PBEsol ΔSCF on r2SCAN+rVV10 geometries gives a surface Ru atom (bonded to 9 Ru, and to C of the adsorbate; 0.1 Å above the adsorbate-free surface's top heavy atom; one of 2 alike) beside intact adsorbed RuCpEt(CO)2 on clean (0001) surface of ruthenium (surface coverage 0.99 nm⁻²) (remark: its lab check passed, but had no case like this; at best metastable, as a reacted form is lower) a Ru 3d5/2 core-electron binding energy (CEBE) from E_F on a scale anchored to one measured line of 279.73 eV and a Ru 3d5/2 binding energy shift relative to the substrate peak of -0.26 eV.